r²SCAN+rVV10 predicts that LiRhSn<sub>4</sub> (#140) has an elongation of the equilibrium shape of 1, a flatness of the equilibrium shape of 1.27, a share of the equilibrium shape on its main form of face of 20 %, a mean surface energy of the equilibrium shape of 0.82 J/m², a formation energy of a 5 nm particle of -0.224 eV per atom and a sphericity of the equilibrium shape of 0.96.
r²SCAN+rVV10 gives HfZr4O (C2/c) an elongation of the equilibrium shape of 1.03, a flatness of the equilibrium shape of 1, a share of the equilibrium shape on its main form of face of 19 %, a mean surface energy of the equilibrium shape of 2.08 J/m², a formation energy of a 5 nm particle of -0.702 eV per atom and a sphericity of the equilibrium shape of 0.96.